DFT results

With DFT (PBEsol), we obtain for Zn4CaSe4Te (Imm2) a volume per atom of 25.5 Å^3/atom.
Calculations on Sr2PdPtBi2 (Pc) with HSE06 hybrid DFT yield a volume per atom of 28.7 Å^3/atom.